DFT results

Q: What does r2SCAN+U give for GaCrF6 in R-3?
A: The formation energy from the elements is -2.98 eV/atom.

Q: What does r²SCAN give for hexagonal SrC6F in P63/mmc?
A: The formation energy from the elements is -0.81 eV/atom.

Q: What does r2SCAN+rVV10 give for orthorhombic LuCu in Pnma?
A: The formation energy from the elements is -0.26 eV/atom.

Q: What does r²SCAN give for rhombohedral RhIr4 in R-3m?
A: The formation energy from the elements is -0.01 eV/atom.

Q: What does r2SCAN+rVV10 give for rhombohedral HgAlSbTe in R3m?
A: The formation energy from the elements is -0.22 eV/atom.

Q: What does r²SCAN give for Co3RuB5 in Cmcm?
A: The formation energy from the elements is -0.14 eV/atom.

Task: estimate the optB86b-vdW result for trigonal Mg2In2S5 in P-3m1.
Answer: formation energy from the elements -1.01 eV/atom

Task: estimate the r²SCAN result for Mn3CoPd2 in P-3m1.
Answer: formation energy from the elements -0.33 eV/atom